DFT results

Calculations on IrMnBa₂O₆ [#225] with r2SCAN+U yield a Pugh ratio (K/G) of 1.99, a longitudinal wave speed c_L of 5.40 km/s, a transverse sound velocity of 2.96 km/s, a mean sound speed of 3.30 km/s, a Debye temperature of 412 K and a minimum phonon thermal conductivity of 1.1 W m-1 K-1.
Calculations on Zn₅Pt₂Ba₅ [#12] with r²SCAN (remark: metallic, and in good metals electrons carry most of the heat) yield a Pugh ratio (K/G) of 2.10, a longitudinal wave speed c_L of 2.64 km/s, a transverse sound velocity of 1.43 km/s, a mean sound speed of 1.59 km/s, a Debye temperature of 150 K and a minimum phonon thermal conductivity of 0.31 W m-1 K-1.
With r2SCAN+rVV10, we obtain for Ca2TeS [P63/mmc] a Pugh ratio (K/G) of 1.49, a longitudinal wave speed c_L of 5.14 km/s, a transverse sound velocity of 3.06 km/s, a mean sound speed of 3.39 km/s, a Debye temperature of 335 K and a minimum phonon thermal conductivity of 0.69 W m-1 K-1.
Calculations on ZnRh₂YCa [#44] with r²SCAN (remark: metallic, and in good metals electrons carry most of the heat) yield a Pugh ratio (K/G) of 2.78, a longitudinal wave speed c_L of 4.62 km/s, a transverse sound velocity of 2.28 km/s, a mean sound speed of 2.56 km/s, a Debye temperature of 282 K and a minimum phonon thermal conductivity of 0.70 W m-1 K-1.
Calculations on Pd₄Mg₂Ca₃ [#12] with r²SCAN (remark: metallic, and in good metals electrons carry most of the heat) yield a Pugh ratio (K/G) of 2.41, a longitudinal wave speed c_L of 4.22 km/s, a transverse sound velocity of 2.18 km/s, a mean sound speed of 2.44 km/s, a Debye temperature of 259 K and a minimum phonon thermal conductivity of 0.61 W m-1 K-1.
With r2SCAN+rVV10, we obtain for RhBi2 [C2/m] (remark: metallic, and in good metals electrons carry most of the heat) a Pugh ratio (K/G) of 3.81, a longitudinal wave speed c_L of 2.41 km/s, a transverse sound velocity of 1.06 km/s, a mean sound speed of 1.20 km/s, a Debye temperature of 122 K and a minimum phonon thermal conductivity of 0.30 W m-1 K-1.
Calculations on AlPd₆Sb₂ [#189] with r²SCAN (remark: metallic, and in good metals electrons carry most of the heat) yield a Pugh ratio (K/G) of 3.72, a longitudinal wave speed c_L of 4.38 km/s, a transverse sound velocity of 1.95 km/s, a mean sound speed of 2.20 km/s, a Debye temperature of 257 K and a minimum phonon thermal conductivity of 0.71 W m-1 K-1.
Calculations on CaY6Se8 [Fm-3m] with r2SCAN+rVV10 (remark: metallic, and in good metals electrons carry most of the heat) yield a Pugh ratio (K/G) of 1.66, a longitudinal wave speed c_L of 5.01 km/s, a transverse sound velocity of 2.90 km/s, a mean sound speed of 3.22 km/s, a Debye temperature of 327 K and a minimum phonon thermal conductivity of 0.70 W m-1 K-1.
Calculations on SmIrSb [Pnma] with r²SCAN (remark: metallic, and in good metals electrons carry most of the heat) yield a Pugh ratio (K/G) of 2.45, a longitudinal wave speed c_L of 4.15 km/s, a transverse sound velocity of 2.13 km/s, a mean sound speed of 2.39 km/s, a Debye temperature of 254 K and a minimum phonon thermal conductivity of 0.60 W m-1 K-1.
With r2SCAN+rVV10, we obtain for Sb₂TeSe₂ [#160] a Pugh ratio (K/G) of 1.63, a longitudinal wave speed c_L of 3.20 km/s, a transverse sound velocity of 1.86 km/s, a mean sound speed of 2.06 km/s, a Debye temperature of 200 K and a minimum phonon thermal conductivity of 0.41 W m-1 K-1.
Calculations on Au₂O₇Se₂ [#32] with r2SCAN+rVV10 yield a Pugh ratio (K/G) of 2.48, a longitudinal wave speed c_L of 3.08 km/s, a transverse sound velocity of 1.58 km/s, a mean sound speed of 1.77 km/s, a Debye temperature of 217 K and a minimum phonon thermal conductivity of 0.59 W m-1 K-1.
With r2SCAN+rVV10, we obtain for SrCaTeSe [R3m] a Pugh ratio (K/G) of 1.53, a longitudinal wave speed c_L of 4.29 km/s, a transverse sound velocity of 2.54 km/s, a mean sound speed of 2.81 km/s, a Debye temperature of 266 K and a minimum phonon thermal conductivity of 0.53 W m-1 K-1.
Calculations on nickel carbodiimide [#194] with r²SCAN yield a Pugh ratio (K/G) of 2.79, a longitudinal wave speed c_L of 6.90 km/s, a transverse sound velocity of 3.40 km/s, a mean sound speed of 3.82 km/s, a Debye temperature of 531 K and a minimum phonon thermal conductivity of 1.7 W m-1 K-1.
With r2SCAN+rVV10, we obtain for Ba3Sr2Sb3 [P63/mcm] a Pugh ratio (K/G) of 1.51, a longitudinal wave speed c_L of 3.40 km/s, a transverse sound velocity of 2.01 km/s, a mean sound speed of 2.23 km/s, a Debye temperature of 195 K and a minimum phonon thermal conductivity of 0.36 W m-1 K-1.
Calculations on K₂SnCl₄·H₂O [#62] with r²SCAN yield a Pugh ratio (K/G) of 1.72, a longitudinal wave speed c_L of 3.05 km/s, a transverse sound velocity of 1.74 km/s, a mean sound speed of 1.94 km/s, a Debye temperature of 203 K and a minimum phonon thermal conductivity of 0.45 W m-1 K-1.
With r2SCAN+rVV10, we obtain for C₄H₁₂F₂Ga₂N₂O₈P₂ [#2] a Pugh ratio (K/G) of 1.80, a longitudinal wave speed c_L of 5.33 km/s, a transverse sound velocity of 3.01 km/s, a mean sound speed of 3.35 km/s, a Debye temperature of 490 K and a minimum phonon thermal conductivity of 1.5 W m-1 K-1.
With r²SCAN, we obtain for VIrCaO₆ [#15] a Pugh ratio (K/G) of 2.33, a longitudinal wave speed c_L of 5.66 km/s, a transverse sound velocity of 2.96 km/s, a mean sound speed of 3.31 km/s, a Debye temperature of 426 K and a minimum phonon thermal conductivity of 1.2 W m-1 K-1.
Calculations on NpLi₃S₄ [#13] with r²SCAN yield a Pugh ratio (K/G) of 1.81, a longitudinal wave speed c_L of 4.09 km/s, a transverse sound velocity of 2.31 km/s, a mean sound speed of 2.57 km/s, a Debye temperature of 287 K and a minimum phonon thermal conductivity of 0.68 W m-1 K-1.
Calculations on CuTi₁₀Sb₅ [#97] with r²SCAN (remark: metallic, and in good metals electrons carry most of the heat) yield a Pugh ratio (K/G) of 1.85, a longitudinal wave speed c_L of 5.74 km/s, a transverse sound velocity of 3.22 km/s, a mean sound speed of 3.58 km/s, a Debye temperature of 408 K and a minimum phonon thermal conductivity of 0.99 W m-1 K-1.
With r²SCAN, we obtain for Pt8Sn [I4/mmm] (remark: metallic, and in good metals electrons carry most of the heat) a Pugh ratio (K/G) of 4.39, a longitudinal wave speed c_L of 4.08 km/s, a transverse sound velocity of 1.70 km/s, a mean sound speed of 1.93 km/s, a Debye temperature of 229 K and a minimum phonon thermal conductivity of 0.66 W m-1 K-1.
With r²SCAN, we obtain for Ag₅MgLa₆ [#71] (remark: metallic, and in good metals electrons carry most of the heat) a Pugh ratio (K/G) of 3.02, a longitudinal wave speed c_L of 3.26 km/s, a transverse sound velocity of 1.56 km/s, a mean sound speed of 1.76 km/s, a Debye temperature of 172 K and a minimum phonon thermal conductivity of 0.38 W m-1 K-1.
Calculations on Sr2Pd2Zn3 [C2/m] with r²SCAN (remark: metallic, and in good metals electrons carry most of the heat) yield a Pugh ratio (K/G) of 2.39, a longitudinal wave speed c_L of 3.78 km/s, a transverse sound velocity of 1.96 km/s, a mean sound speed of 2.19 km/s, a Debye temperature of 233 K and a minimum phonon thermal conductivity of 0.55 W m-1 K-1.
Calculations on C₈H₁₄O₁₂Zn [#2] with r2SCAN+rVV10 yield a Pugh ratio (K/G) of 2.75, a longitudinal wave speed c_L of 4.52 km/s, a transverse sound velocity of 2.24 km/s, a mean sound speed of 2.51 km/s, a Debye temperature of 366 K and a minimum phonon thermal conductivity of 1.2 W m-1 K-1.
Calculations on Ni₃Th₇ [#186] with r²SCAN (remark: metallic, and in good metals electrons carry most of the heat) yield a Pugh ratio (K/G) of 2.62, a longitudinal wave speed c_L of 3.12 km/s, a transverse sound velocity of 1.57 km/s, a mean sound speed of 1.76 km/s, a Debye temperature of 177 K and a minimum phonon thermal conductivity of 0.40 W m-1 K-1.
With r²SCAN, we obtain for CmSi₂ [#141] a Pugh ratio (K/G) of 2.27, a longitudinal wave speed c_L of 4.01 km/s, a transverse sound velocity of 2.11 km/s, a mean sound speed of 2.36 km/s, a Debye temperature of 262 K and a minimum phonon thermal conductivity of 0.63 W m-1 K-1.
With r²SCAN, we obtain for VMoAs4 [Cm] (remark: metallic, and in good metals electrons carry most of the heat) a Pugh ratio (K/G) of 1.40, a longitudinal wave speed c_L of 5.94 km/s, a transverse sound velocity of 3.59 km/s, a mean sound speed of 3.97 km/s, a Debye temperature of 463 K and a minimum phonon thermal conductivity of 1.1 W m-1 K-1.
Calculations on wurtzite-stannite ZnAg₂SiS₄ with r²SCAN yield a Pugh ratio (K/G) of 3.23, a longitudinal wave speed c_L of 4.64 km/s, a transverse sound velocity of 2.17 km/s, a mean sound speed of 2.44 km/s, a Debye temperature of 265 K and a minimum phonon thermal conductivity of 0.66 W m-1 K-1.
Calculations on AgAsTeO6 [P-31c] with r²SCAN yield a Pugh ratio (K/G) of 2.79, a longitudinal wave speed c_L of 4.82 km/s, a transverse sound velocity of 2.38 km/s, a mean sound speed of 2.67 km/s, a Debye temperature of 339 K and a minimum phonon thermal conductivity of 0.97 W m-1 K-1.
With r²SCAN, we obtain for cesium trivanadate [#11] a Pugh ratio (K/G) of 1.89, a longitudinal wave speed c_L of 3.73 km/s, a transverse sound velocity of 2.08 km/s, a mean sound speed of 2.31 km/s, a Debye temperature of 281 K and a minimum phonon thermal conductivity of 0.73 W m-1 K-1.
Calculations on Co₂YGeP [#107] with r²SCAN (remark: metallic, and in good metals electrons carry most of the heat) yield a Pugh ratio (K/G) of 1.60, a longitudinal wave speed c_L of 6.11 km/s, a transverse sound velocity of 3.57 km/s, a mean sound speed of 3.95 km/s, a Debye temperature of 480 K and a minimum phonon thermal conductivity of 1.2 W m-1 K-1.
With r²SCAN, we obtain for Ag₄MgY₃ [#123] (remark: metallic, and in good metals electrons carry most of the heat) a Pugh ratio (K/G) of 3.12, a longitudinal wave speed c_L of 3.85 km/s, a transverse sound velocity of 1.83 km/s, a mean sound speed of 2.05 km/s, a Debye temperature of 216 K and a minimum phonon thermal conductivity of 0.52 W m-1 K-1.
Calculations on RhCaSr₂O₆ [#14] with r²SCAN yield a Pugh ratio (K/G) of 2.20, a longitudinal wave speed c_L of 6.24 km/s, a transverse sound velocity of 3.32 km/s, a mean sound speed of 3.71 km/s, a Debye temperature of 462 K and a minimum phonon thermal conductivity of 1.3 W m-1 K-1.